Computed values

At the GGA-PBEsol level, CaIn2SnO6 [R3] (+0.75% (10-10) biaxial strain) (remark: without LO-TO splitting) shows a highest zone-center phonon frequency of 587 cm⁻¹.
At the WC level, SrZnSi2N4 [I-4] shows a volume of 12 Å³ per atom.